Computed values

Formula & Symmetry & System & Method & Remark & Result \\
\hline
SiMe3(OMe) adsorbed on Mo(110), with half a layer of O in threefold hollows (2×1) & - & molecularly adsorbed at 0.89 per nm² & RPA@PBEsol//r²SCAN+rVV10 & not checked against measurements; at best metastable, as a reacted form is lower in r2SCAN+rVV10 & adsorption energy, defined as E(adsorbate/surface) − E(surface) − E(free adsorbate) -0.67 eV \\
melt-quenched amorphous InGaZnO$_4$ (quench rate 270 K/ps) & - & O atom (bonded to 1 In and 3 Zn; 3.00 Å from the defect) at interstitial H (charge -1; as H on metal; nearest metals Ga at 1.6 Å, Zn at 2.3 Å, Zn at 2.5 Å, In at 3.1 Å and Ga at 3.1 Å) & LAK on r²SCAN geometries & such values missed their lab check; a learned potential made the glass; usually not the lowest form at this charge & ¹⁷O quadrupole coupling constant (C_Q) 2.22 MHz \\
isolated neutral H–Fe diatomic system & - & lowest state identified, atoms colliding head-on, vs. initial relative kinetic energy & scalar-relativistic CCSD(T) & not checked against measurements & turning-point distance for a collision energy of 3000 eV 0.0750 Å \\
Al substituting for Ni at the Σ5 (310)[001] symmetric tilt grain boundary in CsCl-type NiAl & - & one antisite atom per 0.78 nm² & r²SCAN & not checked against measurements; the host has moments that may be an artifact & Rice-Wang embrittlement energy per antisite atom, negative if embrittling, antisite atom at the most stable site of either fracture surface -1.21 eV; change in the work of separation per unit area, antisite atom at its most stable site on either fracture surface -0.25 J/m²; free-surface segregation energy in NiAl, antisite at its most stable site on either fracture surface, referenced to a bulk substitutional site (negative if bound) -2.15 eV \\
amorphous Si$_3$N$_4$ with surface densities of 4.3 NH$_2$ and 4.3 NH per nm² & - & reaction N-H* + LaCp3 → N-La(C5H5)2* + CpH (LaCp3 = tris(cyclopentadienyl)lanthanum), surface cell area 1.16 nm² & optB88-vdW//r²SCAN+rVV10 & not checked against measurements; its edge-sharing tetrahedra may be unusually reactive; one patch of a glass that a learned potential made; the slab has a lower form & ΔE$_r$ for forming the adsorbed products from the non-interacting reactants -1.11 eV; reaction energy between isolated reactants and isolated products -0.46 eV; by-product desorption energy 0.65 eV \\
Li$_2$Pt & P6/mmm & crystal structure from r2SCAN & r²SCAN+SOC & the lattice has imaginary phonons at 295 K in one or more functionals & average Fermi velocity 8.88 ×10⁵ m/s \\
C & Fd-3m & vacancy of C, in its lowest form at each charge & HSE & - & trace of the relaxation volume tensor for q = +1, E$_F$ at the VBM 0.7 Å3; ΔV$_{rel}$ (q = +1, E$_F$ = E$_C$) 1.5 Å3; lowest (most negative or least positive) strain derivative of the formation energy among defect orientations, (001) biaxial tension, charge state +1, Fermi level at the valence band maximum -71 meV/%; maximum dE_f/dε over defect orientations for biaxial tensile strain in the (001) plane, q = +1, E$_F$ at the VBM -15 meV/%; dE_f/dε for uniaxial stress ∥ [110] (ε > 0 in tension, q = +1, E$_F$ = E$_{VBM}$, min. over orientations) -77 meV/%; maximum strain derivative of the defect formation energy over orientations, uniaxial tension along [110], charge state +1, Fermi level at the VBM 6 meV/% \\
bare, unpassivated (110) RuAl & - & C atom (bonded to 3 H and C) of intact adsorbed acetylacetone (enol), at a coverage of 1.00/nm² & r²SCAN+rVV10 & - & shortest C-H bond distance 1.09 Å; longest C–H bond length 1.12 Å; C-C bond distance 1.50 Å; perpendicular height above the outermost heavy atom of the adsorbate-free substrate 2.7 Å \\
B- and P-doped silica glass with B:P:Si = 3:2:14 (simulated as Si$_{28}$B$_6$P$_4$O$_{75}$) & - & one Ne atom, site of lowest insertion energy in one supercell, nearest atom of the unperturbed glass 3.09 Å from its center, tightest contact Ne–O 3.09 Å & r²SCAN+rVV10 & not checked against measurements; the glass is a bond-switching model & E$_{sol}$ (vs. free gas, < 0 if bound) -0.15 eV; ΔZPE of dissolution 0.01 eV \\
isolated neutral Ga–Mo diatomic system & - & lowest state identified, atoms colliding head-on, vs. initial relative kinetic energy & scalar-relativistic Hartree-Fock & not checked against measurements & turning-point distance for a collision energy of 1 eV 2.259 Å; turning-point distance for a collision energy of 3 eV 2.007 Å; turning-point distance for a collision energy of 10 eV 1.690 Å; turning-point distance for a collision energy of 30 eV 1.397 Å; turning-point distance for a collision energy of 100 eV 1.094 Å; turning-point distance for a collision energy of 300 eV 0.839 Å \\
(111) face of Si with one Si–H bond per top-layer atom & - & ordered monolayer of the alkene C8H8 (Si-H* + R-CH=CH2 → Si-CH2CH2R*, R = phenyl) & rev-vdW-DF2 & this kind of calculation missed its lab check & molecular areal density of lowest energy per molecule (candidates 3.13, 3.91 and 5.21) 3.91 molecules/nm² \\
silanol-terminated SiO$_2$ (α-cristobalite, (101) face) with 4.9 single ≡Si–OH sites per nm² & - & surface O atom (bonded to H and Si, and to Ga of the adsorbate; 0.1 Å above the adsorbate-free surface's top heavy atom) beside intact adsorbed Ga(NMe2)3, at a coverage of 0.61/nm² & r²SCAN on r²SCAN+rVV10 geometries & at best metastable, as a reacted form is lower & initial-state Bader charge of O (no core hole) -1.44 e; Bader atomic charge q(O) in the core-hole final state, hole charge counted -0.88 e \\
defect complex V_O + 2 F near the heterointerface of an amorphous HfO$_2$ film on amorphous In$_2$O$_3$ & - & within non-crystalline HfO$_2$, 1.0 Å from interface no. 1 & r²SCAN & one site in one model; shallow levels aren't counted & charge state stable throughout the band gap of amorphous In$_2$O$_3$ 0.00 e \\
c-BN & - & Y$_{\mathrm{B}}$ defect & r²SCAN with HSE06 band edges + a polaron self-interaction correction & not converged with the cell's size & zero-phonon line for electron capture in charge state +1 5.16 eV; lattice reorganization energy λ (e⁻ capture, initial q = +1) 0.61 eV; average vibrational quantum for electron capture by a centre of charge +1 119 meV; lower bound on the electron–phonon coupling strength (Huang–Rhys S) for electron capture at defect charge +1 5.1; classical barrier for electron capture by multiphonon emission at a center of charge +1 8.51 eV; photoluminescence linewidth at 300 K for recombination of a conduction-band electron with the defect in charge state +1 0.64 eV \\
gas-phase dissociative ionization e⁻ + Li(dmae) → Li + dmae⁺ (rearranged) + 2 e⁻ & - & dmae: 2-dimethylaminoethoxo & B2GP-PLYP-D3(BJ)//ωB97X-D3(BJ) & not checked against measurements & thermochemical threshold E$_{th}$(0 K) 9.05 eV \\
Al & Fm$\bar{3}$m & tensile loading in the [210] direction, uniaxial stress state & r²SCAN & - & lateral strain ε$_{lat}$ normal to the plane containing the load axis and [001] at 15% longitudinal tensile strain -2.0 %; lateral strain ε$_{lat}$ normal to the plane containing the load axis and [001] at 17.5% longitudinal tensile strain -2.1 % \\
gaseous SiCl3(StBu) & - & name: (tert-butanethiolato)trichlorosilane & ωB97M-V//ωB97X-D3(BJ) & - & S 3p contribution to the orbital from which the electron is removed in vertical ionisation 82 %; Cl 3p contribution to the orbital from which the electron is removed in vertical ionisation 7 %; C 2p contribution to the orbital from which the electron is removed in vertical ionisation 4 %; RMS radius of the orbital vacated by vertical ionization 1.7 Å \\
hydroxylated ($\bar{1}$11) face of monoclinic-phase ZrO$_2$ bearing 4.5 bridging OH groups per square nanometer & - & O atom (bonded to Ru; accepting an H bond from O; one of 2 alike) of intact adsorbed RuO4, at a coverage of 0.75/nm² & r²SCAN ΔSCF on r²SCAN+rVV10 geometries & not checked against measurements; a bond of the surface opens & O 1s XPS shift due to initial-state effects, relative to Ru-bound O in RuO$_4$ vapor -1.13 eV \\
rutile-structured TiO$_2$ & - & (001) film clamped to the lattice of MoO2, space group I-4, the ideal rutile cell's axes a ≤ b, single domain at 0 K and fixed strain & GGA-PBEsol & the same calculation in r2SCAN+rVV10 missed its lab check; undoped rutile TiO2 comes out much too soft & orientationally averaged static dielectric constant 61.0; total (electronic + ionic) out-of-plane dielectric constant 92.0; ε$_s$ along a 45.5; ε$_b$(0) 45.5; static k value in the c direction 92.0 \\
interstitial H in a non-crystalline In-Ga-Zn mixed oxide (In:Ga:Zn = 3:2:1 by moles of metal) & - & charge -1, hydroxyl O bonded to Ga at 1.96 and 1.98 Å and In at 2.42 Å, next O at 1.57 Å from H & r²SCAN & a learned potential made the glass; this method's wavenumbers just missed their lab check & harmonic vibrational frequency of the O-H stretch 2646 1/cm; O–H distance 1.019 Å; Bader atomic charge of H 0.61 e \\
cyclo[CH$_2$CH$_2$CH$_2$CH$_2$CH$_2$CH$_2$CH$_2$CH$_2$]* on Ir(111) & - & - & detailed balance with unit sticking on rev-vdW-DF2 & this method missed its lab check on binding energies & log10 k$_{des}$ (s⁻¹) at 200 °C 7.9; log10 k$_{des}$ (s⁻¹) at 300 °C 9.4; log10 k$_{des}$ (s⁻¹) at 400 °C 10.5 \\
non-crystalline Si$_2$N$_2$O & - & reaction Si-O + H2O → Si-OH + H-O of one molecule with one Si-O bond, reactant complex, for one Si–O bond (1.63 Å, Si–O–Si angle 122°) chosen for a low-lying TS, with 3 O and 1 N around the attacked Si and 2 Si around the leaving O & r²SCAN+rVV10 & a learned potential made the glass & Si–O distance for the scissile bond (attacked to departing atom) 1.68 Å; Si–O_mol distance at the attacked Si 1.91 Å; interatomic distance between the reacting molecule's O and the migrating H 0.98 Å; leaving O–transferred H separation 2.28 Å \\
C2H2 adsorbed on Si-terminated C49-TiSi2(021) (axes a < c < b) & - & - & RPBE//rev-vdW-DF2 & the same calculation in rev-vdW-DF2 missed its lab check on binding energies & free energy of adsorption with harmonic vibrational contributions at 200 °C and 10 Pa -0.47 eV; free energy of adsorption with harmonic vibrational contributions at 300 °C and 10 Pa -0.20 eV; free energy of adsorption with harmonic vibrational contributions at 400 °C and 10 Pa 0.06 eV \\
t-HfO$_2$ (001) slab in vacuum (P42/nmc, 2 cation layers) & - & Miller indices referred to a 3.6 × 3.6 × 5.2 Å cell, clean surface, symmetry-constrained & r²SCAN+rVV10 & not checked against measurements & energy of the parent bulk crystal relative to the bulk monoclinic (P21/c) phase 127.8 meV per cation \\
tetragonal P4mm KNbO$_3$(001) slab between two Rh-terminated RhAl(001) contacts held at the same potential & - & t$_{FE}$ = 17 cation layers, KO-terminated, RhAl (CsCl type) strained to the FE lattice, sharp interfaces, single domain & RPBE on r²SCAN+rVV10 geometries & the same calculation in r2SCAN+rVV10 missed its lab check; the electrode is strained by up to 5.6%; carriers spilled into the film in r2SCAN+rVV10, so barriers and fields reflect a pinned band edge, not the interface; includes any change in the interface's bonding & change in electron Schottky barrier height on polarization reversal (P away from minus toward the electrode) 0.82 eV \\
the gas-phase reaction Si(iPr)4 → Si(iPr)3 + iPr & - & - & a collision-limit estimate on r²SCAN-D4//PBE0-D3(BJ) & not checked against measurements & upper-limit estimate of log10(k$_∞$ / s⁻¹) at T = 200 °C -11.7; upper-limit estimate of log10(k$_∞$ / s⁻¹) at T = 300 °C -5.9; upper-limit estimate of log10(k$_∞$ / s⁻¹) at T = 400 °C -1.9 \\
reaction Rh(cod)(Cp)* + O* → Rh(cyclo[CCH2CH2CHCHCH2CH2CH])(Cp)* + OH* on Rh(211) & - & cod: 1,5-cyclooctadiene & rev-vdW-DF2 & - & length of the breaking C-H bond in the transition state 1.30 Å; forming H-O bond distance at the TS 1.34 Å; ν$_{imag}$ of the transition state (magnitude, slab frozen) 1245 1/cm; net QTAIM charge on the adsorbate in the transition state -0.83 e; zero-point vibrational energy correction to the forward reaction barrier -0.19 eV \\
gaseous RuCpEt(CO)2 & - & - & PBE0-D3(BJ) & - & molecular dipole 3.17 D; energy of the highest-lying occupied molecular orbital -6.56 eV; computed E$_{LUMO}$ − E$_{HOMO}$ 5.87 eV; zero-point energy (ZPE) 440.9 kJ mol⁻¹; standard molar entropy S°_m(298 K) 464 J/(mol K); ω of the strongest IR band (harmonic) 2063 1/cm \\
gas-phase dissociative ionization e⁻ + SiH2(tBu) → SiH(tBu) + H⁺ + 2 e⁻ & - & - & PBE0-D3(BJ)//ωB97X-D3(BJ) & not checked against measurements & thermochemical threshold E$_{th}$(0 K) 16.55 eV \\
Si$_{40}$O$_{70}$ model of amorphous SiOₓ with x = 1.75 & - & reaction Si-O + NH3 → Si-NH2 + H-O of one molecule with one Si-O bond, for one representative 1.61 Å Si–O bond, attacked Si coordinated by 4 O, leaving O by 2 Si, Si–O–Si angle 142° & r²SCAN on r²SCAN+rVV10 geometries & the same calculation in r2SCAN+rVV10 missed its lab check on reaction energies; the glass is a bond-switching model & overall reaction energy from the free gas molecule and guest-free glass to the product (negative if downhill) 1.35 eV \\
InAs & - & Bi$_{\mathrm{As}}$ defect, each chemical potential set to the energy per atom of the pure element & HSE & not checked against measurements & defect formation energy at mid-gap 0.97 eV; most stable charge state with the Fermi level at midgap 0.00 e; formation energy (charge 0, Fermi level at VBM) 0.97 eV \\
an isolated pair of neutral O and S atoms & - & lowest electronic state found, head-on collision, by centre-of-mass energy & scalar-relativistic LDA & not checked against measurements & turning-point distance for a collision energy of 1000 eV 0.3292 Å; turning-point distance for a collision energy of 3000 eV 0.1993 Å \\